Relaxed structures from a DFT study of these cases:
- the reaction HfCl4 → HfCl3* + Cl* at a full inhibitor layer of (dimethylamino)dimethyl(3,3,3-trifluoropropyl)silane (bound by SiMe2(C2H4CF3)(NMe2) → SiC7H15NF3* + ½ H2; 1.9 per nm²) on bare Ru(0001)
- the reaction HfCl4 → HfCl4* (between the inhibitors) at a full inhibitor layer of (dimethylamino)dimethyl(3,3,3-trifluoropropyl)silane (bound by SiMe2(C2H4CF3)(NMe2) → SiC7H15NF3* + ½ H2; 1.9 per nm²) on bare Ru(0001)
- the reaction [C7H15F3NSi]* + HfCl4 → Cl* + [C7H15F3NSi]HfCl3* at a full inhibitor layer of (dimethylamino)dimethyl(3,3,3-trifluoropropyl)silane (bound by SiMe2(C2H4CF3)(NMe2) → SiC7H15NF3* + ½ H2; 1.9 per nm²) on bare Ru(0001)
- HfCl4 adsorbed on a full inhibitor layer of (dimethylamino)dimethyl(3,3,3-trifluoropropyl)silane (bound by SiMe2(C2H4CF3)(NMe2) → SiC7H15NF3* + ½ H2; 1.9 per nm²), less one molecule per cell, on bare Ru(0001)
- the reaction HfCl4 → HfCl3* + Cl* at a full inhibitor layer of (dimethylamino)dimethyl(3,3,3-trifluoropropyl)silane (bound by SiMe2(C2H4CF3)(NMe2) → SiC7H15NF3* + ½ H2; 1.9 per nm²), less one molecule per cell, on bare Ru(0001)

They can include metastable forms and reference structures, such as a clean host or a free molecule. Learned potentials proposed many of the starting structures, and made any amorphous part.

A slab (C21Cl4F9H45HfN3Ru100Si3), relaxed in r2SCAN+rVV10 with the first 50 atoms held:
186
Lattice="13.485 0 0 -6.7425 11.6784 0 0 0 27.5" pbc="T T F"
Ru 0 1.557 6
Ru 2.697 1.557 6
Ru 5.394 1.557 6
Ru 8.091 1.557 6
Ru 10.788 1.557 6
Ru -1.349 3.893 6
Ru 1.348 3.893 6
Ru 4.045 3.893 6
Ru 6.742 3.893 6
Ru 9.439 3.893 6
Ru -2.697 6.229 6
Ru 0 6.229 6
Ru 2.697 6.229 6
Ru 5.394 6.229 6
Ru 8.091 6.229 6
Ru -4.046 8.564 6
Ru -1.349 8.564 6
Ru 1.348 8.564 6
Ru 4.045 8.564 6
Ru 6.742 8.564 6
Ru -5.394 10.9 6
Ru -2.697 10.9 6
Ru 0 10.9 6
Ru 2.697 10.9 6
Ru 5.394 10.9 6
Ru 1.348 0.779 8.126
Ru 4.045 0.779 8.126
Ru 6.742 0.779 8.126
Ru 9.439 0.779 8.126
Ru 12.136 0.779 8.126
Ru 0 3.114 8.126
Ru 2.697 3.114 8.126
Ru 5.394 3.114 8.126
Ru 8.091 3.114 8.126
Ru 10.788 3.114 8.126
Ru -1.349 5.45 8.126
Ru 1.348 5.45 8.126
Ru 4.045 5.45 8.126
Ru 6.742 5.45 8.126
Ru 9.439 5.45 8.126
Ru -2.697 7.786 8.126
Ru 0 7.786 8.126
Ru 2.697 7.786 8.126
Ru 5.394 7.786 8.126
Ru 8.091 7.786 8.126
Ru -4.046 10.121 8.126
Ru -1.349 10.121 8.126
Ru 1.348 10.121 8.126
Ru 4.045 10.121 8.126
Ru 6.742 10.121 8.126
Ru -0.006 1.549 10.242
Ru 10.788 1.539 10.203
Ru 2.684 1.552 10.235
Ru -1.362 3.884 10.228
Ru 4.039 3.897 10.25
Ru 6.746 3.906 10.25
Ru 9.435 3.893 10.228
Ru 8.102 6.225 10.247
Ru 1.344 8.586 10.207
Ru 4.048 8.562 10.217
Ru -5.399 10.895 10.25
Ru 2.695 10.904 10.234
Ru 8.103 1.547 10.27
Ru 5.4 1.552 10.273
Ru 1.352 3.901 10.259
Ru -2.712 6.237 10.265
Ru 0.013 6.236 10.26
Ru 2.705 6.221 10.262
Ru 5.393 6.239 10.281
Ru -4.05 8.547 10.269
Ru -1.358 8.574 10.263
Ru 6.751 8.56 10.263
Ru -2.702 10.903 10.265
Ru 0.008 10.918 10.264
Ru 5.401 10.901 10.254
Ru 4.01 0.777 12.303
Ru 9.489 0.796 12.283
Ru 12.147 0.782 12.282
Ru -0.012 3.09 12.262
Ru 2.694 3.07 12.302
Ru 5.418 3.129 12.261
Ru 8.064 3.136 12.289
Ru 10.79 3.128 12.298
Ru -1.332 5.405 12.277
Ru 6.772 5.429 12.292
Ru 0.029 7.795 12.266
Ru 2.653 7.805 12.259
Ru 5.362 7.822 12.314
Ru -4.045 10.12 12.284
Ru 1.314 10.125 12.346
Ru 4.027 10.109 12.307
Ru -1.305 10.156 12.323
Ru 6.764 10.171 12.282
Ru 1.334 0.781 12.379
Ru 6.777 0.858 12.404
Ru 1.325 5.447 12.368
Ru 4.102 5.416 12.379
Ru -2.679 7.829 12.36
Ru 8.077 7.778 12.384
Ru 9.499 5.431 12.517
C 10.812 4.481 13.831
C 2.314 1.549 14.097
H -1.713 5.058 14.135
H 2.675 2.649 14.169
H -2.047 8.473 14.164
C 0.218 9.983 14.19
H -0.886 10.295 14.251
H 3.22 0.957 14.367
Cl 4.691 9.048 14.511
Si 9.606 6.572 14.578
Hf 2.941 7.08 14.642
N 8.136 7.644 14.604
H 9.994 0.333 14.66
N 6.893 1.139 14.742
H 8.673 2.307 14.693
H 7.148 3.233 14.741
H 0.243 8.989 14.655
H 5.057 2.174 14.813
H -0.383 3.191 14.828
H 10.571 3.959 14.761
H 7.095 5.825 14.83
H -4.444 9.541 14.839
Cl 4.392 5.148 14.874
Cl 0.991 5.587 14.86
H 6.084 7.263 14.892
C -2.416 7.724 14.913
H 12.415 1.573 14.956
H 4.945 0.435 15.149
C 7.666 2.34 15.119
H 7.304 9.51 15.133
C 7.038 6.86 15.187
H -1.538 7.153 15.217
C 5.548 1.33 15.309
C 8.228 8.947 15.267
Si 0.915 11.284 15.351
C -0.413 2.29 15.456
C 2.729 11.642 15.554
Si 1.306 1.634 15.721
H -2.728 8.364 15.745
H 3.237 10.734 15.875
H 2.594 3.698 16.122
H 7.751 2.436 16.211
H 8.907 4.765 16.152
H 9.586 0.71 16.347
H -1.885 5.009 16.328
C 9.493 5.68 16.28
H 7.087 6.852 16.282
H -5.08 8.817 16.344
H 5.594 1.546 16.384
H -0.873 2.567 16.41
H 5.872 11.502 16.394
N 1.202 0.145 16.594
Cl 2.168 8.24 16.595
H -1.723 10.301 16.615
C 2.303 2.858 16.755
H -0.551 9.008 16.848
H 3.268 0.061 16.978
C -2.677 5.356 16.997
H 8.91 6.318 16.95
H 3.238 2.373 17.057
C 0.294 10.977 17.121
C 6.674 11.339 17.114
C -0.862 9.99 17.214
H 6.729 10.262 17.305
F 10.217 3.105 17.437
C -4.421 11.456 17.443
H -2.288 6.23 17.525
H 6.769 0.249 17.596
H -4.394 10.375 17.609
H 0.735 4.02 17.71
H 1.143 10.586 17.687
C 1.59 3.401 17.988
C 10.629 4.267 18.017
H 13.133 0.145 18.061
F 3.015 5.29 18.102
H 2.289 0.253 18.435
H 1.219 2.608 18.645
F -2.384 8.862 18.613
C -1.378 9.778 18.608
F -1.704 3.981 18.656
C 2.498 4.267 18.821
F 9.717 4.571 18.953
F -1.884 10.908 19.146
F 3.547 3.571 19.312
F -0.435 9.327 19.447
F 1.858 4.809 19.872

A slab (C21Cl4F9H45HfN3Ru100Si3), relaxed in r2SCAN+rVV10 with the first 50 atoms held:
186
Lattice="13.485 0 0 -6.7425 11.6784 0 0 0 27.5" pbc="T T F"
Ru 0 1.557 6
Ru 2.697 1.557 6
Ru 5.394 1.557 6
Ru 8.091 1.557 6
Ru 10.788 1.557 6
Ru -1.349 3.893 6
Ru 1.348 3.893 6
Ru 4.045 3.893 6
Ru 6.742 3.893 6
Ru 9.439 3.893 6
Ru -2.697 6.229 6
Ru 0 6.229 6
Ru 2.697 6.229 6
Ru 5.394 6.229 6
Ru 8.091 6.229 6
Ru -4.046 8.564 6
Ru -1.349 8.564 6
Ru 1.348 8.564 6
Ru 4.045 8.564 6
Ru 6.742 8.564 6
Ru -5.394 10.9 6
Ru -2.697 10.9 6
Ru 0 10.9 6
Ru 2.697 10.9 6
Ru 5.394 10.9 6
Ru 1.348 0.779 8.126
Ru 4.045 0.779 8.126
Ru 6.742 0.779 8.126
Ru 9.439 0.779 8.126
Ru 12.136 0.779 8.126
Ru 0 3.114 8.126
Ru 2.697 3.114 8.126
Ru 5.394 3.114 8.126
Ru 8.091 3.114 8.126
Ru 10.788 3.114 8.126
Ru -1.349 5.45 8.126
Ru 1.348 5.45 8.126
Ru 4.045 5.45 8.126
Ru 6.742 5.45 8.126
Ru 9.439 5.45 8.126
Ru -2.697 7.786 8.126
Ru 0 7.786 8.126
Ru 2.697 7.786 8.126
Ru 5.394 7.786 8.126
Ru 8.091 7.786 8.126
Ru -4.046 10.121 8.126
Ru -1.349 10.121 8.126
Ru 1.348 10.121 8.126
Ru 4.045 10.121 8.126
Ru 6.742 10.121 8.126
Ru 10.784 1.547 10.214
Ru -0.009 1.554 10.247
Ru 2.681 1.554 10.249
Ru -1.364 3.889 10.233
Ru 4.036 3.896 10.25
Ru 6.745 3.902 10.242
Ru 9.432 3.893 10.229
Ru 8.094 6.226 10.242
Ru 1.352 8.572 10.227
Ru 4.055 8.556 10.225
Ru -5.39 10.895 10.234
Ru 2.696 10.896 10.226
Ru 5.403 10.9 10.222
Ru 8.097 1.548 10.266
Ru 5.402 1.555 10.268
Ru 1.356 3.913 10.268
Ru -2.713 6.238 10.258
Ru 0.012 6.238 10.271
Ru 2.697 6.223 10.284
Ru 5.386 6.241 10.266
Ru -4.039 8.546 10.263
Ru -1.353 8.567 10.266
Ru 6.756 8.562 10.255
Ru -2.699 10.902 10.258
Ru 0.009 10.914 10.261
Ru 1.372 0.815 12.342
Ru 4.034 0.773 12.281
Ru 9.446 0.8 12.277
Ru 12.124 0.783 12.293
Ru -0.019 3.105 12.267
Ru 2.693 3.064 12.313
Ru 5.421 3.124 12.26
Ru 8.061 3.126 12.291
Ru 10.772 3.149 12.306
Ru -1.352 5.413 12.288
Ru 6.772 5.436 12.283
Ru -2.681 7.82 12.347
Ru 0.033 7.797 12.284
Ru 2.713 7.833 12.319
Ru 5.379 7.777 12.292
Ru -4.031 10.124 12.28
Ru -1.316 10.133 12.314
Ru 1.322 10.111 12.342
Ru 4.048 10.116 12.29
Ru 6.734 10.15 12.278
Ru 6.757 0.837 12.409
Ru 1.303 5.447 12.389
Ru 4.121 5.419 12.407
Ru 8.066 7.808 12.368
Ru 9.46 5.444 12.516
C 10.772 4.505 13.831
H -1.763 5.106 14.127
C 0.198 9.829 14.147
C 2.083 1.616 14.205
H 2.526 2.679 14.223
H -0.919 10.085 14.24
Cl 5.462 10.889 14.21
H -2.183 8.287 14.358
H 2.938 0.981 14.498
H 9.778 0.569 14.645
Si 9.323 6.586 14.578
Hf 2.949 6.757 14.584
N 8.062 7.921 14.572
H 0.266 8.831 14.612
N 6.724 0.985 14.732
H 5.965 8.167 14.734
H -4.131 9.612 14.657
H 8.4 2.296 14.812
H 10.538 4.012 14.779
H 4.79 0.152 14.942
H 4.846 1.925 14.854
H 6.81 3.086 14.877
Cl 4.516 4.91 14.864
H 6.549 6.496 14.925
H -0.543 3.366 14.979
Cl 0.828 5.724 15.009
C -2.595 7.537 15.074
C 6.769 7.539 15.147
H 7.661 9.941 15.066
H 12.179 1.799 15.198
C 7.386 2.218 15.213
C -5.025 9.209 15.156
C 5.348 1.039 15.253
H -1.77 6.865 15.305
Si 0.845 11.17 15.289
C 2.622 11.652 15.472
C -0.592 2.494 15.64
H 3.236 10.761 15.575
Si 1.115 1.786 15.837
H 8.534 4.574 15.785
H -2.819 8.127 15.966
C 8.913 5.537 16.136
H 2.403 3.86 16.205
H 6.764 7.677 16.237
H -4.792 9.08 16.22
H 5.34 1.107 16.35
H 7.437 2.24 16.31
Cl 3.355 8.289 16.345
H 9.468 0.57 16.385
H -0.986 2.829 16.604
H -2.457 5.103 16.562
H -1.75 10.174 16.562
H 8.098 5.994 16.701
N 1.041 0.32 16.75
C 2.177 2.993 16.826
H -0.656 8.824 16.817
H 3.131 0.078 16.857
H 12.428 0.226 16.9
H 3.143 2.518 17.034
C 10.093 5.312 17.088
C 0.303 10.751 17.058
C -0.905 9.828 17.166
F 9.771 2.976 17.297
H 6.521 10.412 17.329
C 6.574 11.507 17.388
H 1.163 10.275 17.54
C -4.506 11.578 17.459
H 6.873 0.003 17.612
H -3.213 6.184 17.72
H -4.543 10.508 17.685
H 0.621 4.013 17.956
C 9.88 4.136 18
C 1.552 3.467 18.133
F 2.766 5.5 18.146
H 2.375 0.42 18.419
H 13.274 0.105 18.451
F -2.489 8.819 18.592
C -1.437 9.68 18.564
F 8.764 4.241 18.741
H 1.321 2.638 18.807
F 10.913 3.968 18.849
C 2.459 4.405 18.882
F -1.886 10.852 19.061
F 3.632 3.825 19.214
F -0.522 9.209 19.423
F 1.9 4.846 20.024

A slab (C21Cl4F9H45HfN3Ru100Si3), relaxed in r2SCAN+rVV10 with the first 50 atoms held:
186
Lattice="13.485 0 0 -6.7425 11.6784 0 0 0 27.5" pbc="T T F"
Ru 0 1.557 6
Ru 2.697 1.557 6
Ru 5.394 1.557 6
Ru 8.091 1.557 6
Ru 10.788 1.557 6
Ru -1.349 3.893 6
Ru 1.348 3.893 6
Ru 4.045 3.893 6
Ru 6.742 3.893 6
Ru 9.439 3.893 6
Ru -2.697 6.229 6
Ru 0 6.229 6
Ru 2.697 6.229 6
Ru 5.394 6.229 6
Ru 8.091 6.229 6
Ru -4.046 8.564 6
Ru -1.349 8.564 6
Ru 1.348 8.564 6
Ru 4.045 8.564 6
Ru 6.742 8.564 6
Ru -5.394 10.9 6
Ru -2.697 10.9 6
Ru 0 10.9 6
Ru 2.697 10.9 6
Ru 5.394 10.9 6
Ru 1.348 0.779 8.126
Ru 4.045 0.779 8.126
Ru 6.742 0.779 8.126
Ru 9.439 0.779 8.126
Ru 12.136 0.779 8.126
Ru 0 3.114 8.126
Ru 2.697 3.114 8.126
Ru 5.394 3.114 8.126
Ru 8.091 3.114 8.126
Ru 10.788 3.114 8.126
Ru -1.349 5.45 8.126
Ru 1.348 5.45 8.126
Ru 4.045 5.45 8.126
Ru 6.742 5.45 8.126
Ru 9.439 5.45 8.126
Ru -2.697 7.786 8.126
Ru 0 7.786 8.126
Ru 2.697 7.786 8.126
Ru 5.394 7.786 8.126
Ru 8.091 7.786 8.126
Ru -4.046 10.121 8.126
Ru -1.349 10.121 8.126
Ru 1.348 10.121 8.126
Ru 4.045 10.121 8.126
Ru 6.742 10.121 8.126
Ru 2.711 1.557 10.247
Ru 10.785 1.552 10.213
Ru -1.356 3.879 10.219
Ru 4.044 3.894 10.247
Ru 6.747 3.902 10.24
Ru 9.437 3.891 10.236
Ru -2.713 6.236 10.244
Ru 8.091 6.228 10.242
Ru 1.35 8.576 10.223
Ru 4.055 8.558 10.226
Ru -5.385 10.881 10.242
Ru 2.695 10.895 10.228
Ru 5.404 10.901 10.228
Ru 8.096 1.545 10.263
Ru -0.017 1.571 10.255
Ru 5.405 1.555 10.255
Ru 1.341 3.905 10.283
Ru 0.015 6.229 10.265
Ru 2.697 6.217 10.283
Ru 5.387 6.242 10.268
Ru -4.037 8.546 10.26
Ru -1.355 8.561 10.257
Ru 6.756 8.565 10.262
Ru -2.7 10.903 10.256
Ru 0.009 10.913 10.26
Ru 1.38 0.781 12.277
Ru 4.058 0.763 12.281
Ru 9.438 0.802 12.278
Ru 12.095 0.787 12.298
Ru 2.693 3.086 12.305
Ru 5.424 3.126 12.259
Ru 8.073 3.117 12.292
Ru 10.783 3.143 12.326
Ru -1.356 5.414 12.278
Ru 6.771 5.433 12.282
Ru -2.688 7.803 12.309
Ru 0.016 7.793 12.277
Ru 2.712 7.837 12.305
Ru 5.374 7.777 12.295
Ru -4.02 10.114 12.285
Ru -1.335 10.111 12.312
Ru 1.309 10.107 12.347
Ru 4.05 10.119 12.298
Ru 6.723 10.145 12.288
Ru 6.736 0.83 12.399
Ru 0.068 3.042 12.388
Ru 4.122 5.419 12.409
Ru 1.304 5.467 12.392
Ru 8.071 7.813 12.39
Ru 9.468 5.457 12.503
C 10.784 4.526 13.805
H 1.504 1.104 14.125
C 1.253 2.246 14.052
H -1.734 5.155 14.062
C 0.151 9.787 14.141
H 2.285 2.73 14.215
H -0.983 9.97 14.227
Cl 5.435 10.966 14.229
Si 9.128 6.471 14.625
Hf 2.976 6.816 14.582
N 8.007 7.932 14.6
H 0.26 8.797 14.613
H 9.626 0.598 14.685
N 6.555 0.94 14.689
H 4.633 1.819 14.697
H -3.975 9.425 14.749
H 4.627 0.045 14.782
H 8.176 2.3 14.845
H 10.568 4.162 14.81
H 6.26 6.771 14.809
H -2.197 7.803 14.847
H 6.567 3.041 14.862
Cl 4.46 4.905 14.885
Cl 0.78 5.912 14.93
H 5.999 8.528 14.856
H -5.637 10.001 15.014
C 5.145 0.947 15.126
C 7.153 2.187 15.212
C 6.668 7.717 15.16
C -4.949 9.171 15.186
Si 0.706 11.159 15.289
C 9.214 0.003 15.513
C -2.81 7.154 15.489
H 11.706 2.389 15.57
H 3.107 10.806 15.633
H 8.813 4.305 15.727
H 7.289 5.139 15.67
H -2.163 6.332 15.804
Si 0.669 2.269 15.897
H -1.083 3.973 15.937
C 8.349 5.279 15.896
H 5.069 1.017 16.22
C -1.047 2.912 16.19
H 2.145 4.219 16.243
H 2.823 0.381 16.271
H 7.158 2.203 16.31
H 6.689 7.702 16.258
H -4.819 9.043 16.268
H 9.289 0.61 16.423
H -3.073 7.727 16.38
Cl 3.39 8.328 16.358
H -1.951 10.21 16.47
N 0.762 0.678 16.585
H 2.922 2.742 16.728
C 1.975 3.29 16.78
H -0.909 8.845 16.832
H 12.192 0.407 16.945
C 2.063 0.211 17.038
C 0.097 10.758 17.039
C -1.142 9.871 17.125
H -1.33 2.8 17.24
H 6.433 10.645 17.176
H -4.711 10.817 17.237
C 13.155 0.055 17.313
C 8.518 5.65 17.368
H 6.675 0.023 17.575
H 9.568 5.783 17.638
H 7.998 6.575 17.629
H 0.929 10.267 17.556
H 2.404 0.694 17.965
F 6.674 4.321 18.049
F 8.637 3.404 18.117
C 1.65 3.602 18.237
H 0.779 4.256 18.32
C 7.977 4.58 18.279
F 3.111 5.465 18.293
H 13.205 0.254 18.394
F -2.835 9.013 18.532
C -1.735 9.81 18.505
H 1.441 2.701 18.819
F 3.912 3.552 18.93
C 2.794 4.308 18.917
F -2.134 11.026 18.936
F -0.879 9.326 19.418
F 8.094 4.915 19.576
F 2.509 4.615 20.196

A slab (C21Cl4F9H45HfN3Ru100Si3), relaxed in r2SCAN+rVV10 with the first 50 atoms held:
186
Lattice="13.485 0 0 -6.7425 11.6784 0 0 0 27.5" pbc="T T F"
Ru 0 1.557 6
Ru 2.697 1.557 6
Ru 5.394 1.557 6
Ru 8.091 1.557 6
Ru 10.788 1.557 6
Ru -1.349 3.893 6
Ru 1.348 3.893 6
Ru 4.045 3.893 6
Ru 6.742 3.893 6
Ru 9.439 3.893 6
Ru -2.697 6.229 6
Ru 0 6.229 6
Ru 2.697 6.229 6
Ru 5.394 6.229 6
Ru 8.091 6.229 6
Ru -4.046 8.564 6
Ru -1.349 8.564 6
Ru 1.348 8.564 6
Ru 4.045 8.564 6
Ru 6.742 8.564 6
Ru -5.394 10.9 6
Ru -2.697 10.9 6
Ru 0 10.9 6
Ru 2.697 10.9 6
Ru 5.394 10.9 6
Ru 1.348 0.779 8.126
Ru 4.045 0.779 8.126
Ru 6.742 0.779 8.126
Ru 9.439 0.779 8.126
Ru 12.136 0.779 8.126
Ru 0 3.114 8.126
Ru 2.697 3.114 8.126
Ru 5.394 3.114 8.126
Ru 8.091 3.114 8.126
Ru 10.788 3.114 8.126
Ru -1.349 5.45 8.126
Ru 1.348 5.45 8.126
Ru 4.045 5.45 8.126
Ru 6.742 5.45 8.126
Ru 9.439 5.45 8.126
Ru -2.697 7.786 8.126
Ru 0 7.786 8.126
Ru 2.697 7.786 8.126
Ru 5.394 7.786 8.126
Ru 8.091 7.786 8.126
Ru -4.046 10.121 8.126
Ru -1.349 10.121 8.126
Ru 1.348 10.121 8.126
Ru 4.045 10.121 8.126
Ru 6.742 10.121 8.126
Ru 8.094 1.55 10.246
Ru 0.003 1.55 10.238
Ru 2.7 1.558 10.242
Ru 10.79 1.554 10.227
Ru 4.033 3.878 10.235
Ru 9.435 3.899 10.249
Ru -2.709 6.224 10.213
Ru -1.346 8.567 10.238
Ru -5.395 10.894 10.247
Ru 5.397 1.558 10.262
Ru -1.353 3.9 10.251
Ru 1.356 3.883 10.255
Ru 6.744 3.886 10.254
Ru -0.004 6.225 10.251
Ru 2.702 6.238 10.263
Ru 5.391 6.227 10.254
Ru 8.085 6.23 10.258
Ru -4.052 8.56 10.254
Ru 1.362 8.572 10.262
Ru 4.042 8.562 10.258
Ru 6.746 8.563 10.261
Ru -2.694 10.896 10.258
Ru 0.006 10.898 10.256
Ru 2.691 10.897 10.273
Ru 5.403 10.899 10.264
Ru 4.048 0.742 12.294
Ru 1.367 0.769 12.292
Ru 6.739 0.795 12.296
Ru 9.452 0.805 12.302
Ru 12.153 0.779 12.311
Ru 0.035 3.122 12.278
Ru 5.402 3.113 12.341
Ru 8.067 3.125 12.281
Ru 10.791 3.096 12.295
Ru 4.049 5.42 12.309
Ru 6.763 5.436 12.292
Ru -1.348 5.45 12.319
Ru 1.325 5.451 12.273
Ru 9.438 5.453 12.343
Ru -2.678 7.768 12.291
Ru 0.003 7.758 12.267
Ru 5.403 7.778 12.291
Ru -1.378 10.14 12.283
Ru 4.071 10.092 12.306
Ru 6.748 10.139 12.285
Ru -4.042 10.15 12.29
Ru 2.712 3.091 12.396
Ru 2.695 7.755 12.386
Ru 8.066 7.803 12.396
Ru 1.322 10.121 12.383
C -2.953 6.247 14.018
C 3.879 3.725 14.103
H -2.574 7.344 14.146
H 0.733 3.649 14.191
Cl 10.954 1.692 14.307
H 4.962 3.352 14.25
H 3.953 4.839 14.304
H 4.536 10.376 14.421
H -2.105 5.665 14.453
C 2.586 7.517 14.546
H -1.027 9.95 14.468
H -0.185 8.369 14.625
N 1.086 10.078 14.649
H 6.89 0.289 14.748
H 1.396 1.026 14.664
N 8.198 7.886 14.709
H -5.184 9.993 14.735
H 1.744 6.861 14.817
H -3.606 9.194 14.84
H 8.652 0.329 14.948
H 7.167 4.919 14.882
H 3.505 7.024 14.884
H 6.313 8.777 14.928
H 6.276 7.012 14.967
C -0.189 9.416 14.961
H 8.519 3.051 15.061
C -4.647 9.139 15.17
C 1.01 11.448 15.196
C 0.583 3.702 15.318
Si 9.138 6.436 15.251
C 6.84 7.889 15.288
Si 2.468 9.145 15.387
C 4.007 10.19 15.375
H 3.687 0.621 15.478
H -0.494 3.523 15.484
H -0.088 1.253 15.6
H 0.874 4.725 15.578
C 1.001 1.312 15.657
Si 3.265 3.038 15.726
C 7.93 5.057 15.658
H 3.805 11.169 15.814
H 5.135 1.51 15.871
C 8.623 3.717 15.927
N 1.435 2.699 16.003
H -0.417 9.441 16.033
H 4.733 9.691 16.021
C 4.08 1.402 16.139
H 9.698 3.804 16.119
H -4.68 9.216 16.264
H 0.872 11.433 16.28
H 1.378 0.608 16.401
H 6.881 7.923 16.384
H 7.414 5.4 16.564
H 3.036 5.282 16.733
H -2.767 7.575 16.841
C -3.555 6.821 16.915
F 6.713 2.806 17.001
C 3.532 4.352 17.029
C 8.051 3.017 17.121
H 4.599 4.588 17.085
F 4.633 7.502 17.138
F -2.559 10.367 17.169
F 8.613 1.809 17.327
H -3.094 5.911 17.314
C 2.024 9.105 17.256
H 0.937 9.078 17.363
C 3.946 1.008 17.609
H 9.204 7.16 17.659
H 2.328 10.068 17.682
Cl 11.783 2.272 17.841
Hf 0.365 3.288 17.808
H 2.224 7.006 17.803
F -0.795 11.43 17.848
H 2.904 0.894 17.911
H 3.22 4.089 18.045
C -2.137 11.382 17.962
Cl -0.018 5.544 18.207
C 2.547 7.986 18.158
H 4.383 1.76 18.27
F 8.22 3.721 18.26
C 4.037 7.905 18.291
F 4.606 9.082 18.622
F 4.404 7.013 19.233
H 2.161 8.095 19.175
F -2.409 11.023 19.229
Cl 1.481 2.451 19.652
